hcp Tl, -1% (0001) biaxial strain / r²SCAN / density of states within about 0.2 eV of the Fermi level 0.410 states/eV per atom / mean Fermi velocity 11.57 10⁵ m/s / mean in-plane stress, positive in tension -0.531 GPa
fcc Pt / vdW-DF-C09 / density of states within about 0.2 eV of the Fermi level 1.792 states/eV per atom / mean Fermi velocity 4.299 10⁵ m/s / shear modulus (Hill average) 56.95 GPa / Young's modulus (Hill average) 160.0 GPa / elastic constant C11 333.4 GPa / elastic constant C12 252.5 GPa; vs experimental value: shear modulus = 61 GPa (fcc), Young's modulus = 166 GPa (fcc), C11 = 347 GPa (cubic, single crystal, 298 K), C12 = 251 GPa (cubic, single crystal, 298 K)
PdCoB [Fmmm, No. 69] / SCAN / density of states within about 0.2 eV of the Fermi level 0.338 states/eV per atom / spin polarisation near the Fermi level -23.12 % / largest spin moment on one atom 1.635 μB
HfV$_{2}$N$_{3}$ [P-3m1, No. 164] / r²SCAN / density of states within about 0.2 eV of the Fermi level 0.690 states/eV per atom
V$_{2}$Ir$_{3}$Cu$_{3}$ [P-4m2, No. 115], P = 20 GPa / PBEsol / density of states within about 0.2 eV of the Fermi level 0.926 states/eV per atom
TaSSe, freestanding sheet, biaxial strain ε$_{∥}$ = +1% / r²SCAN / density of states within about 0.2 eV of the Fermi level 0.792 states/eV per atom / energy relative to the unstrained cell 3.181 meV/atom / mean in-plane stress, positive in tension 1.489 N/m
Na$_{6}$ZnSn$_{2}$ [C2/m, No. 12], -2.4% (010) biaxial strain / LDA / density of states within about 0.2 eV of the Fermi level 0.087 states/eV per atom / energy relative to the unstrained cell 4.460 meV/atom / mean in-plane stress, positive in tension -1.270 GPa
ordered Si$_{0.5}$Sn$_{0.5}$ [P6$_{3}$/mmc, No. 194] / rSCAN (remark: doubtful) / density of states within about 0.2 eV of the Fermi level 0.506 states/eV per atom